First-principles data

HSE06 gives tetragonal Ti2CrIr (P4/mmm, no. 123) an electronic DOS in a window of about ±0.4 eV centered on the Fermi energy of 0.666 states/eV per atom.
r2SCAN+SOC predicts that Pt substituting for Sn in RuSn2 (I4/mcm) (1 in 16) has an electronic DOS in a window of about ±0.4 eV centered on the Fermi energy of 0.614 states/eV per atom.
HSE06 predicts that a Cd atom occupying a Zn lattice site (CdZn) in monoclinic Ca3Pt7Zn2 (C2/m, no. 12) (1 in 6) has an electronic DOS in a window of about ±0.4 eV centered on the Fermi energy of 0.387 states/eV per atom.
TM predicts that Au3Zn (R-3m) has an electronic DOS in a window of about ±0.4 eV centered on the Fermi energy of 0.275 states/eV per atom.
HSE06 gives the neutral H interstitial (H_i) in trigonal RuCoCu2Al6 (P3m1, no. 156) (30-atom cell) an electronic DOS in a window of about ±0.4 eV centered on the Fermi energy of 0.245 states/eV per atom.
PBEsol gives orthorhombic IrNi2CuAl4 (Pmm2, no. 25) an electronic DOS in a window of about ±0.4 eV centered on the Fermi energy of 0.334 states/eV per atom.
r2SCAN predicts that MnAu5Cu6 (Immm) has an electronic DOS in a window of about ±0.4 eV centered on the Fermi energy of 0.305 states/eV per atom, a spin polarisation in the vicinity of the Fermi level of -9.26 % and a maximum atom-resolved spin moment of 4.196 Bohr magnetons.
r2SCAN+SOC gives a Zr atom occupying a Ti lattice site (ZrTi) in L10 titanium aluminide (1 in 16) an electronic DOS in a window of about ±0.4 eV centered on the Fermi energy of 0.814 states/eV per atom.
PBEsol gives neutral antisite Bi on the Ir sublattice in BiIr2O6 (P-31m) (27-atom cell) (remark: not the ground state) an electronic DOS in a window of about ±0.4 eV centered on the Fermi energy of 0.577 states/eV per atom, a total magnetic moment per cell of 0.000 Bohr magnetons and a maximum atom-resolved spin moment of 0.000 Bohr magnetons.
HSE06 predicts that a neutral Ir vacancy (site 4 of 4) in W2Ir9Pt (P4/mmm) (48-atom cell) has an electronic DOS in a window of about ±0.4 eV centered on the Fermi energy of 0.464 states/eV per atom.
r2SCAN+SOC predicts that a Pb atom occupying a Si lattice site (PbSi) (site 3 of 5) in monoclinic Ti4Nb4Si5Ge3 (Pm, no. 6) (1 in 10) has an electronic DOS in a window of about ±0.4 eV centered on the Fermi energy of 0.514 states/eV per atom.
PBEsol gives an O atom occupying a S lattice site (OS) (5-fold site) in triclinic Sc3S4 (P-1, no. 2) (1 in 16) an electronic DOS in a window of about ±0.4 eV centered on the Fermi energy of 0.287 states/eV per atom.